Relaxed structures from a DFT study of Si on Al's site next to a vacancy of N in AlN (P63mc)

They can include metastable forms, forms that only their symmetry keeps from distorting, and reference structures, such as a clean host or a free molecule. Many lattices were held, and may come from another functional. Learned potentials proposed many of the starting structures, and made any amorphous part.

A supercell with the defect (35 Al, 35 N and 1 Si atoms), relaxed in r2SCAN:
71
Lattice="-7.7678 -2.6908 -4.9789 7.7678 2.6908 -4.9789 4.6607 -8.0725 4.9789" pbc="T T T"
N -1.552 -0.899 -8.136
N 1.575 -0.886 -8.051
Al -0.007 -1.791 -7.554
N -1.556 -4.489 -5.561
N 1.533 -4.462 -5.562
N 4.664 -4.478 -5.566
N -3.036 -1.757 -5.641
N -0.062 -1.76 -5.649
N 3.081 -1.8 -5.56
N 4.607 0.866 -5.495
Al 6.215 1.793 -5.088
Al 1.538 -6.254 -4.961
Al 4.686 -6.262 -4.96
Al -3.082 -3.56 -4.98
Al -0.024 -3.559 -4.983
Al 3.101 -3.592 -4.973
Si -1.543 -0.9 -5.005
Al 1.52 -0.894 -4.984
Al 4.642 -0.917 -4.96
N -4.655 -6.269 -3.072
N -1.568 -6.281 -3.071
N 1.534 -6.258 -3.069
N 4.694 -6.273 -3.07
N 7.839 -6.283 -3.077
N 3.102 -3.588 -3.07
N 6.223 -3.6 -3.069
N -3.082 -3.533 -3.075
N -0.03 -3.536 -3.076
N 1.492 -0.904 -3.077
N 4.646 -0.916 -3.068
N 7.772 -0.928 -3.071
Al 3.112 -7.187 -2.575
Al 4.672 0.904 -2.57
Al -3.121 -7.198 -2.487
Al -0.009 -7.171 -2.48
Al 6.251 -7.171 -2.485
Al -4.646 -4.465 -2.481
Al -1.559 -4.475 -2.484
Al 1.537 -4.464 -2.481
Al 4.661 -4.488 -2.477
Al 7.787 -4.492 -2.483
Al 3.08 -1.794 -2.482
Al 6.209 -1.805 -2.481
Al 9.335 -1.81 -2.483
Al -3.008 -1.738 -2.41
Al -0.102 -1.737 -2.42
N 3.108 -7.254 -0.666
N -1.526 -9.863 -0.578
N 0.005 -7.176 -0.582
N 6.204 -7.176 -0.588
N -1.558 -4.487 -0.584
N 1.568 -4.509 -0.581
N 4.651 -4.506 -0.575
N 7.766 -4.484 -0.583
N 3.131 -1.78 -0.582
N 10.879 -4.419 -0.513
N 0.058 -1.828 -0.521
Al 0.042 -8.965 -0.002
Al -1.55 -6.28 0.007
Al 1.574 -6.312 -0.003
Al 4.642 -6.313 -0.002
Al 7.744 -6.277 0.02
Al 0.012 -3.615 0.016
Al 3.11 -3.583 0.008
Al 6.207 -3.594 0.007
Al 1.581 -0.894 0.019
N 1.597 -6.324 1.904
N 4.624 -6.329 1.904
N 7.745 -6.273 1.913
Al 6.2 -7.184 2.5
Al 3.108 -7.287 2.57

A supercell with the defect (35 Al, 35 N and 1 Si atoms), relaxed in HSE06:
71
Lattice="-7.7678 -2.6908 -4.9789 7.7678 2.6908 -4.9789 4.6607 -8.0725 4.9789" pbc="T T T"
N -1.552 -0.899 -8.131
N 1.575 -0.886 -8.051
Al -0.006 -1.791 -7.553
N -1.556 -4.489 -5.561
N 1.533 -4.462 -5.562
N 4.663 -4.478 -5.567
N -3.033 -1.755 -5.641
N -0.065 -1.758 -5.65
N 3.08 -1.799 -5.56
N 4.61 0.868 -5.494
Al 6.216 1.793 -5.075
Al 1.538 -6.254 -4.961
Al 4.686 -6.262 -4.961
Al -3.082 -3.558 -4.98
Al -0.025 -3.557 -4.984
Al 3.1 -3.591 -4.974
Si -1.543 -0.899 -5.007
Al 1.518 -0.893 -4.984
Al 4.642 -0.917 -4.961
N -4.655 -6.269 -3.072
N -1.568 -6.281 -3.071
N 1.533 -6.258 -3.069
N 4.694 -6.273 -3.07
N 7.84 -6.283 -3.077
N 3.102 -3.588 -3.07
N 6.223 -3.6 -3.069
N -3.082 -3.532 -3.074
N -0.03 -3.534 -3.076
N 1.491 -0.905 -3.077
N 4.646 -0.917 -3.068
N 7.772 -0.928 -3.071
Al 3.112 -7.186 -2.574
Al 4.671 0.903 -2.569
Al -3.122 -7.198 -2.488
Al -0.009 -7.171 -2.48
Al 6.252 -7.171 -2.485
Al -4.646 -4.464 -2.481
Al -1.559 -4.475 -2.484
Al 1.537 -4.464 -2.482
Al 4.661 -4.488 -2.477
Al 7.788 -4.492 -2.484
Al 3.08 -1.794 -2.483
Al 6.209 -1.805 -2.482
Al 9.335 -1.81 -2.484
Al -3.009 -1.739 -2.409
Al -0.101 -1.737 -2.418
N 3.108 -7.257 -0.667
N -1.525 -9.863 -0.577
N 0.005 -7.176 -0.581
N 6.205 -7.176 -0.588
N -1.558 -4.487 -0.584
N 1.568 -4.509 -0.581
N 4.65 -4.507 -0.575
N 7.766 -4.484 -0.583
N 3.132 -1.779 -0.582
N 10.879 -4.423 -0.512
N 0.055 -1.826 -0.52
Al 0.044 -8.965 -0.002
Al -1.55 -6.28 0.006
Al 1.575 -6.313 -0.003
Al 4.641 -6.315 -0.003
Al 7.745 -6.277 0.019
Al 0.011 -3.615 0.016
Al 3.11 -3.583 0.007
Al 6.207 -3.595 0.007
Al 1.58 -0.894 0.018
N 1.598 -6.325 1.904
N 4.623 -6.33 1.904
N 7.744 -6.273 1.913
Al 6.2 -7.185 2.5
Al 3.108 -7.286 2.57

A supercell with the defect (35 Al, 35 N and 1 Si atoms), relaxed in PBEsol:
71
Lattice="-7.7678 -2.6908 -4.9789 7.7678 2.6908 -4.9789 4.6607 -8.0725 4.9789" pbc="T T T"
N -1.552 -0.898 -8.13
N 1.575 -0.886 -8.05
Al -0.005 -1.792 -7.553
N -1.556 -4.49 -5.56
N 1.533 -4.462 -5.562
N 4.663 -4.478 -5.567
N -3.031 -1.754 -5.637
N -0.064 -1.758 -5.647
N 3.081 -1.8 -5.56
N 4.611 0.868 -5.495
Al 6.216 1.793 -5.073
Al 1.538 -6.254 -4.962
Al 4.687 -6.263 -4.961
Al -3.082 -3.558 -4.98
Al -0.025 -3.557 -4.984
Al 3.101 -3.592 -4.974
Si -1.542 -0.898 -4.995
Al 1.518 -0.894 -4.985
Al 4.642 -0.917 -4.961
N -4.655 -6.267 -3.072
N -1.57 -6.282 -3.071
N 1.533 -6.257 -3.068
N 4.696 -6.274 -3.069
N 7.843 -6.283 -3.077
N 3.102 -3.588 -3.07
N 6.223 -3.601 -3.069
N -3.082 -3.529 -3.075
N -0.032 -3.533 -3.077
N 1.488 -0.906 -3.077
N 4.644 -0.917 -3.067
N 7.771 -0.929 -3.069
Al 3.112 -7.186 -2.574
Al 4.671 0.903 -2.568
Al -3.123 -7.201 -2.488
Al -0.01 -7.17 -2.48
Al 6.256 -7.17 -2.485
Al -4.644 -4.463 -2.481
Al -1.56 -4.475 -2.485
Al 1.535 -4.461 -2.482
Al 4.66 -4.488 -2.477
Al 7.789 -4.492 -2.484
Al 3.076 -1.794 -2.483
Al 6.208 -1.806 -2.481
Al 9.337 -1.811 -2.484
Al -2.999 -1.733 -2.413
Al -0.111 -1.732 -2.424
N 3.108 -7.257 -0.664
N -1.525 -9.863 -0.577
N 0.005 -7.175 -0.581
N 6.205 -7.176 -0.588
N -1.559 -4.487 -0.584
N 1.568 -4.509 -0.581
N 4.65 -4.507 -0.575
N 7.766 -4.484 -0.583
N 3.132 -1.779 -0.582
N 10.879 -4.424 -0.513
N 0.054 -1.825 -0.521
Al 0.045 -8.966 -0.003
Al -1.55 -6.281 0.006
Al 1.576 -6.312 -0.004
Al 4.641 -6.314 -0.003
Al 7.745 -6.277 0.019
Al 0.011 -3.616 0.015
Al 3.11 -3.581 0.007
Al 6.206 -3.595 0.006
Al 1.58 -0.894 0.018
N 1.601 -6.325 1.903
N 4.62 -6.332 1.903
N 7.744 -6.273 1.915
Al 6.199 -7.186 2.499
Al 3.107 -7.298 2.565

A supercell with the defect (35 Al, 35 N and 1 Si atoms), relaxed in RPBE:
71
Lattice="-7.7678 -2.6908 -4.9789 7.7678 2.6908 -4.9789 4.6607 -8.0725 4.9789" pbc="T T T"
N -1.552 -0.899 -8.132
N 1.575 -0.886 -8.049
Al -0.006 -1.791 -7.553
N -1.557 -4.49 -5.561
N 1.532 -4.462 -5.562
N 4.663 -4.479 -5.567
N -3.031 -1.754 -5.635
N -0.065 -1.758 -5.644
N 3.08 -1.8 -5.559
N 4.612 0.868 -5.497
Al 6.216 1.793 -5.078
Al 1.538 -6.254 -4.963
Al 4.687 -6.264 -4.962
Al -3.082 -3.558 -4.98
Al -0.025 -3.558 -4.984
Al 3.101 -3.592 -4.974
Si -1.542 -0.899 -4.987
Al 1.518 -0.893 -4.984
Al 4.642 -0.917 -4.962
N -4.655 -6.267 -3.071
N -1.571 -6.282 -3.071
N 1.534 -6.256 -3.067
N 4.696 -6.274 -3.068
N 3.101 -3.588 -3.069
N 6.223 -3.601 -3.068
N -3.08 -3.527 -3.074
N -0.033 -3.53 -3.076
N 1.485 -0.906 -3.077
N 4.643 -0.916 -3.066
N 7.772 -0.929 -3.069
Al 3.112 -7.187 -2.574
Al 4.672 0.904 -2.568
Al -3.124 -7.203 -2.488
Al -0.01 -7.17 -2.48
Al 6.258 -7.17 -2.486
Al -4.643 -4.462 -2.481
Al -1.56 -4.475 -2.485
Al 1.534 -4.46 -2.482
Al 4.66 -4.488 -2.477
Al 7.789 -4.492 -2.484
Al 3.074 -1.793 -2.483
Al 6.208 -1.806 -2.482
Al 9.337 -1.813 -2.485
Al -2.989 -1.727 -2.417
Al -0.122 -1.726 -2.429
N 3.108 -7.257 -0.662
N -1.524 -9.862 -0.577
N 0.005 -7.175 -0.581
N 6.206 -7.175 -0.589
N -1.559 -4.487 -0.583
N 1.568 -4.509 -0.58
N 4.649 -4.507 -0.574
N 7.766 -4.484 -0.583
N 3.132 -1.778 -0.581
N 10.88 -4.424 -0.515
N 0.054 -1.825 -0.524
Al 0.046 -8.965 -0.002
Al -1.551 -6.281 0.006
Al 1.576 -6.313 -0.003
Al 4.642 -6.315 -0.003
Al 7.746 -6.277 0.018
Al 0.01 -3.615 0.014
Al 3.109 -3.581 0.007
Al 6.206 -3.595 0.006
Al 1.58 -0.894 0.017
N 0.078 -8.974 1.901
N 1.602 -6.327 1.903
N 4.619 -6.334 1.904
N 7.745 -6.274 1.915
Al 6.199 -7.186 2.499
Al 3.107 -7.309 2.561
